Computed values

| crystal | symmetry | method | remark | result |
|---|---|---|---|---|
| Ni₂SbTe | P6̄m2 | PBEsol | - | bulk modulus B0 123 GPa |
| pyrite-type MgTe₂ | - | G0W0 from r²SCAN | - | onset energy of fast electron-initiated impact ionization (G0W0) 5.52 eV; calculated G₀W₀ QP energy gap taken as input to the ionization rates 2.25 eV; hole energy at the onset of rapid impact ionization from G₀W₀ 3.9 eV; G0W0 quasiparticle lifetime of electrons 15 eV above the conduction band minimum 0.54 fs |
| ZrRhCu | Cmcm | isotropic Eliashberg theory in r²SCAN | - | superconducting critical temperature Tc from the isotropic Eliashberg equations 0.4 K |
| MgCr2S4 | Fd-3m | r2SCAN | - | elastic shear modulus 36 GPa; Young's modulus 95 GPa |
| stannite ZnCu₂SiTe₄ | I4̄2m | a photodiode's simulation (drift-diffusion, with HSE06's gap and AMSET on r²SCAN's bands) | - | bandwidth (BW) as a photodiode 42.24 GHz; product of 3 dB bandwidth and QE 42.24 GHz; J_sat 3079.1 A/cm² |
| AlPt₂Pa | P6₃/mmc | r2SCAN | - | calculated Eg 0.00 eV |
| MgZrN2 | I41/amd | rev-vdW-DF2 | - | D_calc 5.21 g/cc; decomposition energy ΔEd (compound minus competing phases) -86 meV per atom |
| Cu₅Li₂Si₄O₁₄ | P1̄ | r²SCAN+U | - | D_calc 4.11 g/cc; decomposition energy ΔEd (compound minus competing phases) 22 meV per atom |
| Bi₂RhZr₆ | P6̄2m | Eliashberg theory (on r²SCAN's linear response, with PBEsol's spin-orbit correction) | - | linear specific heat coefficient γel (r2SCAN, incl. any SOC correction) 18.33 mJ/(mol K²); Tc (anisotropic Eliashberg, r2SCAN, any SOC correction included) 0.5 K; λ 0.43; superconducting critical temperature Tc from the isotropic Eliashberg equations 0.4 K; defect-free London length λL calculated with r2SCAN, including the spin-orbit correction if any 72 nm; coherence length ξ of the defect-free superconductor 888.3 nm |
| B20 RuGe | P213 | HSE06 | - | phonon thermal conductivity in the direction of highest conductivity at 300 K from HSE06 Boltzmann transport calculations 11.70 W/mK |
| Y2Zr3Si4 | P21/c | r2SCAN | - | principal plasma energy ratio ħω_p,mid/ħω_p,max 0.95; solar absorption efficiency of a flat surface 51 %; visible light transmission (VLT) at 10 nm film thickness 30 %; −ε1/ε2 at 633 nm 0.00; reflectance R at λ = 633 nm 46 %; variation of reflectance R with polarisation at 633 nm 2 points |
| ZrMgO₃ | R3̄ | HSE06 | without LO-TO splitting | ω_max(Γ) 668 cm-1 |